crystal  symmetry  case  method  remark  result  expt.
Cs2FeBrF6  I4/mmm  collinear AFM, moments changing sign from one (001) plane to the next  r²SCAN  -  density 4.296 g/cm^3; nearest-neighbor distance averaged over all atoms 2.192 Å  -
Sc2TaNbO8  P2  -  r²SCAN  -  density 5.812 g/cm^3; nearest-neighbor distance averaged over all atoms 1.951 Å; cell length a 4.821 Å; length of lattice vector b 5.699 Å; c 5.114 Å; interaxial angle β in the conventional cell 91.28 degrees  -
Mn4Co3Pd  P4/mmm  -  PBEsol  -  density 8.744 g/cm^3; nearest-neighbor distance averaged over all atoms 2.474 Å; cell length a 2.862 Å; c 11.66 Å; average distance from the Pd site to its 8 nearest neighbors 2.628 Å  -
C15 UIr2  -  -  PBEsol  -  density 20.15 g/cm^3; nearest-neighbor distance averaged over all atoms 2.779 Å; cell length a 7.431 Å; average distance from the Ir site to its 6 nearest neighbors 2.627 Å  density 19.62 g/cm³ (MgCu2 type (C15), 293 K, X-ray powder diffraction), a = 7.494 Å (MgCu2 type)
Ru4PtRh3Co6  Pm  -  PBEsol  -  density 11.96 g/cm^3; nearest-neighbor distance averaged over all atoms 2.532 Å; cell length a 4.548 Å; length of lattice vector b 2.627 Å; c 14.74 Å; interaxial angle β in the conventional cell 95.88 degrees  -
InSeO3F  P-1  -  PBEsol  -  density 5.091 g/cm^3; nearest-neighbor distance averaged over all atoms 1.844 Å; cell length a 4.189 Å; length of lattice vector b 6.463 Å; c 6.524 Å; average distance from the In site to its 7 nearest neighbors 2.284 Å  -
CuCrCl3Br  P1  -  PBEsol  not the ground state  density 3.367 g/cm^3; nearest-neighbor distance averaged over all atoms 2.241 Å; cell length a 5.046 Å; length of lattice vector b 5.740 Å; c 6.153 Å; average distance from the Cr site to its 4 nearest neighbors 2.252 Å  -
Ge2Sn2TeSSe2  Cm  -  rev-vdW-DF2  -  density 5.588 g/cm^3; nearest-neighbor distance averaged over all atoms 2.666 Å; cell length a 14.31 Å; length of lattice vector b 4.112 Å; c 8.621 Å; interaxial angle β in the conventional cell 124.9 degrees  -
Ru3Si  Fm-3m  -  r²SCAN  -  density 10.15 g/cm^3; nearest-neighbor distance averaged over all atoms 2.601 Å; cell length a 6.006 Å; average distance from the Ru site to its 8 nearest neighbors 2.601 Å  -
Ag3HgSe2  R32  -  r²SCAN  -  density 8.357 g/cm^3; nearest-neighbor distance averaged over all atoms 2.782 Å; cell length a 7.028 Å; c 9.504 Å; average distance from the Hg site to its 2 nearest neighbors 2.870 Å  -
CrNi6As  P4/mmm  -  r²SCAN  -  density 8.858 g/cm^3; nearest-neighbor distance averaged over all atoms 2.508 Å; cell length a 3.564 Å; c 7.072 Å; average distance from the As site to its 12 nearest neighbors 2.511 Å  -
ZrSn3S7Te  P3m1  -  r2SCAN+rVV10  -  density 4.588 g/cm^3; nearest-neighbor distance averaged over all atoms 2.609 Å; cell length a 3.713 Å; c 24.23 Å; average distance from the Zr site to its 6 nearest neighbors 2.574 Å  -
Sc3FeO6  Cmc21  -  r²SCAN  not the ground state  density 4.269 g/cm^3; nearest-neighbor distance averaged over all atoms 1.974 Å; cell length a 8.302 Å; length of lattice vector b 10.41 Å; c 5.158 Å; average distance from the Sc site to its 7 nearest neighbors 2.200 Å  -
Ba2Ag4Sn3Pb  P-4m2  -  r²SCAN  -  density 7.706 g/cm^3; nearest-neighbor distance averaged over all atoms 2.990 Å; cell length a 4.871 Å; c 11.53 Å; average distance from the Pb site to its 4 nearest neighbors 2.909 Å  -
SbGaN2  P-3m1  -  r²SCAN  -  density 6.647 g/cm^3; nearest-neighbor distance averaged over all atoms 2.211 Å; cell length a 3.129 Å; c 19.41 Å; average distance from the Sb site to its 6 nearest neighbors 2.503 Å  -
Cd2Hg3Se5  R3m  -  r²SCAN  -  density 6.904 g/cm^3; nearest-neighbor distance averaged over all atoms 2.669 Å; cell length a 4.368 Å; c 53.34 Å; average distance from the Se site to its 4 nearest neighbors 2.672 Å  -
zinc thiogallate  Fd-3m  -  HSE06  -  density 4.232 g/cm^3; nearest-neighbor distance averaged over all atoms 2.382 Å; cell length a 10.15 Å; average distance from the S site to its 4 nearest neighbors 2.426 Å  ZnGa2S4 (defect chalcopyrite, I-4): density 3.8 g/cm³ (structure uncertain)
Pd9HfPb2  P-3m1  -  r²SCAN  -  density 12.96 g/cm^3; nearest-neighbor distance averaged over all atoms 2.810 Å; cell length a 5.721 Å; c 7.007 Å; average distance from the Hf site to its 12 nearest neighbors 2.826 Å  -
copper scandium oxide  Fdd2  -  PBEsol  -  density 3.577 g/cm^3; nearest-neighbor distance averaged over all atoms 1.854 Å; cell length a 6.405 Å; length of lattice vector b 8.304 Å; c 9.810 Å; average distance from the Sc site to its 4 nearest neighbors 1.989 Å  -
As3Se3O2  I4/mmm  -  r2SCAN+D3(BJ)  -  density 5.781 g/cm^3; nearest-neighbor distance averaged over all atoms 2.284 Å; cell length a 3.669 Å; c 42.13 Å; average distance from the As site to the atoms in its nearest-neighbour shell 2.315 Å  -
Pb5Hg2Se2Te5  R3m  -  r²SCAN  -  density 8.351 g/cm^3; nearest-neighbor distance averaged over all atoms 3.064 Å; cell length a 4.487 Å; c 76.40 Å; average distance from the Hg site to its 6 nearest neighbors 3.076 Å  -
NbCo4Pt  F-43m  +1.5% biaxial strain in the (001) plane  PBEsol  -  density 11.88 g/cm^3; nearest-neighbor distance averaged over all atoms 2.456 Å; shortest Co nearest-neighbour distance 2.325 Å; maximum first-shell Co–neighbour separation r_max 2.383 Å; relative change in the (001) interplanar spacing -1.277 %  -
Ti10Mn8FeCu  I4/mmm  -  PBEsol  -  density 6.744 g/cm^3; nearest-neighbor distance averaged over all atoms 2.536 Å; cell length a 4.165 Å; c 29.45 Å; average distance from the Cu site to its 8 nearest neighbors 2.590 Å  -
silver(II) fluoride  Cmce  -  r2SCAN+D3(BJ)  -  density 5.840 g/cm^3; nearest-neighbor distance averaged over all atoms 2.082 Å; cell length a 5.682 Å; length of lattice vector b 5.621 Å; c 5.193 Å; average distance from the Ag site to its 4 nearest neighbors 2.082 Å  AgF2 (Pbca): density 5.942 g/cm³ (293 K)
NaCuI6  P-1  -  HSE06  -  density 3.908 g/cm^3; nearest-neighbor distance averaged over all atoms 2.676 Å; cell length a 4.711 Å; length of lattice vector b 7.571 Å; c 10.32 Å; average distance from the Cu site to its 4 nearest neighbors 2.555 Å  -
CuAg2NbS3Te  Cc  -  HSE06  -  density 4.593 g/cm^3; nearest-neighbor distance averaged over all atoms 2.405 Å; cell length a 14.25 Å; length of lattice vector b 8.651 Å; c 8.119 Å; interaxial angle β in the conventional cell 120.5 degrees  -
VN4  P-1  -  r²SCAN  not the ground state  density 4.159 g/cm^3; nearest-neighbor distance averaged over all atoms 1.489 Å; cell length a 3.032 Å; length of lattice vector b 3.811 Å; c 4.084 Å; average distance from the V site to its 6 nearest neighbors 2.127 Å  -
fcc tungsten  -  -  r²SCAN  -  density 18.79 g/cm^3; nearest-neighbor distance averaged over all atoms 2.843 Å; cell length a 4.021 Å; average distance from the W site to its 12 nearest neighbors 2.843 Å  W (bcc, Im-3m): density 19.3 g/cm³ (wire); W (γ (fcc, A1), Fm-3m): a = 4.13 Å (film, 298 K)
Ba2Zn2Pb  C2/c  -  r²SCAN  -  density 6.406 g/cm^3; nearest-neighbor distance averaged over all atoms 2.999 Å; cell length a 11.00 Å; length of lattice vector b 6.524 Å; c 9.158 Å; interaxial angle β in the conventional cell 104.8 degrees  -
MoFeIr2  P4/mmm  -  PBEsol  -  density 16.72 g/cm^3; nearest-neighbor distance averaged over all atoms 2.660 Å; cell length a 3.763 Å; c 3.762 Å; average distance from the Mo site to its 12 nearest neighbors 2.660 Å  -
V3Cr4Si  Pmmm  -  r²SCAN  -  density 6.733 g/cm^3; nearest-neighbor distance averaged over all atoms 2.472 Å; cell length a 2.944 Å; length of lattice vector b 4.010 Å; c 8.125 Å; average distance from the Cr site to the atoms in its nearest-neighbour shell 2.560 Å  -
strontium carbide  P-1  -  PBEsol  -  density 3.320 g/cm^3; nearest-neighbor distance averaged over all atoms 1.760 Å; cell length a 4.087 Å; length of lattice vector b 4.096 Å; c 4.149 Å; average distance from the Sr site to its 10 nearest neighbors 2.917 Å  SrC2 (tetragonal, I4/mmm): density 3.2 g/cm³